Computed values

| crystal | space group | method | result |
|---|---|---|---|
| orthorhombic MnSn₂Te₃ | Pnma | r2SCAN+rVV10 | occupied Te 5s band center relative to the valence band maximum -11.42 eV; Te 5p PDOS per atom integrated over occupied states 4.5; occupied Te 5p band center relative to the valence band maximum -2.82 eV |
| orthorhombic Cr₃Ir₅ | Amm2 | DFT-r2SCAN | average Bader volume of Cr 9.3 Å³; average Bader volume of Ir 16.3 Å³ |
| orthorhombic Rh₃Zn₂Si | Cmmm | DFT-r2SCAN | unscreened Drude plasma frequency ħω_p 5.02 eV; lowest unscreened intraband plasma energy over electric-field directions 4.89 eV; energy of the lowest plasmon mode 19.67 eV; αs (opaque sample) 46 %; luminous transmittance of a 10 nm thick film 25 %; hyperbolic spectral bandwidth Δ(ħω) 0.00 eV |
| cubic HfTiFe₄ | F4̄3m | DFT-r2SCAN | dNN(Fe–Fe) 2.45 angstrom; shortest Hf–Fe distance 2.87 angstrom; shortest Ti–Fe distance 2.87 angstrom |
| monoclinic C₆H₆N₂O₂ | P2₁/c | r2SCAN+rVV10 | shortest H–N distance 1.02 angstrom; shortest C–H distance 1.08 angstrom; shortest C–O distance 1.25 angstrom; shortest C–N distance 1.32 angstrom |
| monoclinic NaPr₂OsO₆ | P2₁/c | DFT-r2SCAN | mean net atomic charge of Na from Bader analysis 0.86 e; mean net atomic charge of Pr from Bader analysis 2.23 e; mean net atomic charge of Os from Bader analysis 2.28 e; mean net atomic charge of O from Bader analysis -1.27 e |
| Ba2Ca(HPO4)2(H2PO4)2 | P21/c | DFT-r2SCAN | Ba 5p PDOS per atom integrated over occupied states 6.0; occupied Ba 5p band center relative to the valence band maximum -10.06 eV; H 1s PDOS per atom integrated over occupied states 0.4; occupied H 1s band center relative to the valence band maximum -7.48 eV; P 3p PDOS per atom integrated over occupied states 1.1; occupied P 3p band center relative to the valence band maximum -4.85 eV |
| orthorhombic AgAu₄Ga | Imma | DFT-r2SCAN | average volume per atom 18 Å³/atom |